First-principles data

GeSiO4 (P21), +3% uniaxial strain along [100] by SevenNet-l3i5 (machine-learned potential) → energy difference ΔE with respect to the unstrained lattice 2.248 meV per atom, σ_uniaxial (tensile > 0) 1.539 GPa
Hg2SnSe4 (I-4), -1% biaxial strain in the (001) plane by MACE-MPA-0+D3(BJ) (machine-learned potential) → energy difference ΔE with respect to the unstrained lattice 0.808 meV per atom, avg. in-plane stress (+ = tension) -0.462 GPa
niobium hafnium oxide NbHf3O8 (P2/m), +3% [010] uniaxial strain, lateral dimensions fixed by PBE → energy difference ΔE with respect to the unstrained lattice 14.10 meV per atom, σ_uniaxial (tensile > 0) 12.02 GPa
scandium gallium oxide ScGaO3 (P63/mmc), biaxially strained by +2.4% in the (11-20) plane by LDA → energy difference ΔE with respect to the unstrained lattice 11.95 meV per atom, avg. in-plane stress (+ = tension) 7.402 GPa
wurtzite GaP (P63mc), -2% biaxial strain in the (10-10) plane by CHGNet 0.3.0 (machine-learned potential) → energy difference ΔE with respect to the unstrained lattice 4.220 meV per atom, avg. in-plane stress (+ = tension) -1.566 GPa
Mg2SnSiN4 (I-4), +0.75% strain applied along the [100] axis by PBE → energy difference ΔE with respect to the unstrained lattice 0.304 meV per atom, σ_uniaxial (tensile > 0) 1.034 GPa
hafnium cobalt nickel silicide HfCoNiSi2 (I-4m2), +1% strain applied along the [110] axis by PET-OMat-S (machine-learned potential) → energy difference ΔE with respect to the unstrained lattice 0.942 meV per atom, σ_uniaxial (tensile > 0) 2.132 GPa
InCu3O2 (P2), +3.6% biaxial strain in the (001) plane, other dimensions held by PBE (remark: doubtful) → energy difference ΔE with respect to the unstrained lattice 11.59 meV per atom